DFT results

Formula & Symmetry & Case & Functional & Remark & Specific surface energy [J/m2] \\
\hline
Cd3In & Immm & (010) surface, 5.5 Å film & PBEsol & - & 0.40 \\
MgZnSe2 & P3m1 & (11-20) surface, 4.1 Å film & PBEsol & - & 0.36 \\
rhombohedral BaC₂MgO₆ & R3̄m & (112̄0) surface, 7.6 Å thick film & r2SCAN & doubtful: it includes the strain energy of another functional's geometry & 0.93 \\
rhombohedral distrontium nitride & R3̄m & (112̄0) surface, 3.8 Å thick film & PBE & doubtful: it includes the strain energy of another functional's geometry & 0.42 \\